First-principles data

MgSi₂O₅(001) slab [Cmcm, orthorhombic], 14.4 Å film by DFT (r2SCAN) -> E_vac − E_CBM 3.41 eV
Cs₄TlCl₅ [I4, tetragonal] by DFT (PBEsol) -> C33 30.08 GPa, C44 3.53 GPa, Poisson's ratio νH in the Hill approximation 0.308, longitudinal wave velocity of the polycrystalline aggregate 2.456 km/s, aggregate shear-wave velocity VS 1.294 km/s, Debye temperature from elastic constants 126.8 K